DFT results

Formula, Symmetry, System, Method, Result
InAl(BO3)2, "R-3, no. 148", -, "r²SCAN, harmonic", "lowest zone-centre optical mode frequency calculated with r2SCAN (negative if imaginary) 200 1/cm; ω_max(Γ) (r2SCAN, no LO-TO splitting) 1258 1/cm; min. cell-doubling phonon freq. (r2SCAN, imaginary as negative) 124 1/cm; r2SCAN most negative phonon frequency (0 if no imaginary modes) 0 1/cm; highest phonon frequency calculated with r2SCAN 1422 1/cm; mode-averaged phonon frequency ω_avg from the r2SCAN meta-GGA 571 1/cm"
KGaPH, "P3m1, no. 156", -, "r²SCAN+rVV10, harmonic", "lowest zone-centre optical mode frequency calculated with r2SCAN (negative if imaginary) 116 1/cm; ω_max(Γ) (r2SCAN, no LO-TO splitting) 1636 1/cm; min. cell-doubling phonon freq. (r2SCAN, imaginary as negative) 61 1/cm; r2SCAN most negative phonon frequency (0 if no imaginary modes) 0 1/cm; highest phonon frequency calculated with r2SCAN 1714 1/cm; mode-averaged phonon frequency ω_avg from the r2SCAN meta-GGA 404 1/cm"
germanium disulfide, "P63mc, no. 186", element: Ge, "r²SCAN+rVV10, harmonic", "lowest zone-centre optical mode frequency calculated with r2SCAN (negative if imaginary) 29 1/cm; ω_max(Γ) (r2SCAN, no LO-TO splitting) 414 1/cm; min. cell-doubling phonon freq. (r2SCAN, imaginary as negative) 21 1/cm; r2SCAN most negative phonon frequency (0 if no imaginary modes) 0 1/cm; highest phonon frequency calculated with r2SCAN 414 1/cm; mode-averaged phonon frequency ω_avg from the r2SCAN meta-GGA 231 1/cm"
TiGeO4, "Cmmm, no. 65", -, "r²SCAN, harmonic", "lowest zone-centre optical mode frequency calculated with r2SCAN (negative if imaginary) 117 1/cm; ω_max(Γ) (r2SCAN, no LO-TO splitting) 826 1/cm; min. cell-doubling phonon freq. (r2SCAN, imaginary as negative) 100 1/cm; r2SCAN most negative phonon frequency (0 if no imaginary modes) 0 1/cm; highest phonon frequency calculated with r2SCAN 844 1/cm; mode-averaged phonon frequency ω_avg from the r2SCAN meta-GGA 417 1/cm"
LaMnSbO6, "Pna21, no. 33", -, "harmonic phonons (r²SCAN, with PBEsol+U's Born charges)", "lowest zone-centre optical mode frequency calculated with r2SCAN (negative if imaginary) 75 1/cm; ω_max(Γ) (r2SCAN, no LO-TO splitting) 780 1/cm; min. cell-doubling phonon freq. (r2SCAN, imaginary as negative) 53 1/cm; r2SCAN most negative phonon frequency (0 if no imaginary modes) 0 1/cm; highest phonon frequency calculated with r2SCAN 781 1/cm; mode-averaged phonon frequency ω_avg from the r2SCAN meta-GGA 376 1/cm"
Y3RuO7, "C2221, no. 20", -, "harmonic phonons (r²SCAN, with PBEsol+U's Born charges)", "lowest zone-centre optical mode frequency calculated with r2SCAN (negative if imaginary) 71 1/cm; ω_max(Γ) (r2SCAN, no LO-TO splitting) 778 1/cm; min. cell-doubling phonon freq. (r2SCAN, imaginary as negative) 31 1/cm; r2SCAN most negative phonon frequency (0 if no imaginary modes) 0 1/cm; highest phonon frequency calculated with r2SCAN 778 1/cm; mode-averaged phonon frequency ω_avg from the r2SCAN meta-GGA 338 1/cm"
Tl2CdSiTe4, "I-42m, no. 121", element: Tl, "r²SCAN+rVV10, harmonic", "lowest zone-centre optical mode frequency calculated with r2SCAN (negative if imaginary) 26 1/cm; ω_max(Γ) (r2SCAN, no LO-TO splitting) 336 1/cm; min. cell-doubling phonon freq. (r2SCAN, imaginary as negative) 18 1/cm; r2SCAN most negative phonon frequency (0 if no imaginary modes) 0 1/cm; highest phonon frequency calculated with r2SCAN 347 1/cm; mode-averaged phonon frequency ω_avg from the r2SCAN meta-GGA 106 1/cm"
AuSb, "Fm-3m, no. 225", -, "r²SCAN+rVV10, harmonic", "lowest zone-centre optical mode frequency calculated with r2SCAN (negative if imaginary) 122 1/cm; ω_max(Γ) (r2SCAN, no LO-TO splitting) 122 1/cm; min. cell-doubling phonon freq. (r2SCAN, imaginary as negative) 38 1/cm; r2SCAN most negative phonon frequency (0 if no imaginary modes) 0 1/cm; highest phonon frequency calculated with r2SCAN 139 1/cm; mode-averaged phonon frequency ω_avg from the r2SCAN meta-GGA 86 1/cm"
Ti4Ni2P3, "Amm2, no. 38", -, "r²SCAN, harmonic", "lowest zone-centre optical mode frequency calculated with r2SCAN (negative if imaginary) 161 1/cm; ω_max(Γ) (r2SCAN, no LO-TO splitting) 435 1/cm; min. cell-doubling phonon freq. (r2SCAN, imaginary as negative) 108 1/cm; r2SCAN most negative phonon frequency (0 if no imaginary modes) 0 1/cm; highest phonon frequency calculated with r2SCAN 457 1/cm; mode-averaged phonon frequency ω_avg from the r2SCAN meta-GGA 261 1/cm"
FeZn2, "Cmcm, no. 63", -, "r²SCAN, harmonic", "lowest zone-centre optical mode frequency calculated with r2SCAN (negative if imaginary) 56 1/cm; ω_max(Γ) (r2SCAN, no LO-TO splitting) 265 1/cm; min. cell-doubling phonon freq. (r2SCAN, imaginary as negative) -35 1/cm; r2SCAN most negative phonon frequency (0 if no imaginary modes) -35 1/cm; highest phonon frequency calculated with r2SCAN 272 1/cm"
K2PdO2, "Immm, no. 71", -, "r²SCAN, harmonic", "lowest zone-centre optical mode frequency calculated with r2SCAN (negative if imaginary) 101 1/cm; ω_max(Γ) (r2SCAN, no LO-TO splitting) 520 1/cm; min. cell-doubling phonon freq. (r2SCAN, imaginary as negative) 35 1/cm; r2SCAN most negative phonon frequency (0 if no imaginary modes) 0 1/cm; highest phonon frequency calculated with r2SCAN 604 1/cm; mode-averaged phonon frequency ω_avg from the r2SCAN meta-GGA 243 1/cm"
Pd4AuB, C2/m, -, "r²SCAN, harmonic", "lowest zone-centre optical mode frequency calculated with r2SCAN (negative if imaginary) 91 1/cm; ω_max(Γ) (r2SCAN, no LO-TO splitting) 580 1/cm; min. cell-doubling phonon freq. (r2SCAN, imaginary as negative) 51 1/cm; r2SCAN most negative phonon frequency (0 if no imaginary modes) 0 1/cm; highest phonon frequency calculated with r2SCAN 601 1/cm; mode-averaged phonon frequency ω_avg from the r2SCAN meta-GGA 192 1/cm"
Sr3Ga3TaSi2O14, P321, -, "r²SCAN, harmonic", "lowest zone-centre optical mode frequency calculated with r2SCAN (negative if imaginary) 63 1/cm; ω_max(Γ) (r2SCAN, no LO-TO splitting) 1000 1/cm; min. cell-doubling phonon freq. (r2SCAN, imaginary as negative) 55 1/cm; r2SCAN most negative phonon frequency (0 if no imaginary modes) 0 1/cm; highest phonon frequency calculated with r2SCAN 1037 1/cm; mode-averaged phonon frequency ω_avg from the r2SCAN meta-GGA 396 1/cm"
Sc2Ti2O7, "Fd-3m, no. 227", -, "r²SCAN, harmonic", "lowest zone-centre optical mode frequency calculated with r2SCAN (negative if imaginary) -122 1/cm; ω_max(Γ) (r2SCAN, no LO-TO splitting) 836 1/cm; min. cell-doubling phonon freq. (r2SCAN, imaginary as negative) -115 1/cm; r2SCAN most negative phonon frequency (0 if no imaginary modes) -122 1/cm; highest phonon frequency calculated with r2SCAN 866 1/cm"
ScHf3N4, Cmmm, element: Sc, "r²SCAN, harmonic", "lowest zone-centre optical mode frequency calculated with r2SCAN (negative if imaginary) 120 1/cm; ω_max(Γ) (r2SCAN, no LO-TO splitting) 540 1/cm; min. cell-doubling phonon freq. (r2SCAN, imaginary as negative) 96 1/cm; r2SCAN most negative phonon frequency (0 if no imaginary modes) 0 1/cm; highest phonon frequency calculated with r2SCAN 540 1/cm; mode-averaged phonon frequency ω_avg from the r2SCAN meta-GGA 336 1/cm"
Tb5Ru2Te2, Cmce, -, "r²SCAN, harmonic", "lowest zone-centre optical mode frequency calculated with r2SCAN (negative if imaginary) 16 1/cm; ω_max(Γ) (r2SCAN, no LO-TO splitting) 155 1/cm; min. cell-doubling phonon freq. (r2SCAN, imaginary as negative) -9 1/cm; r2SCAN most negative phonon frequency (0 if no imaginary modes) -9 1/cm; highest phonon frequency calculated with r2SCAN 175 1/cm"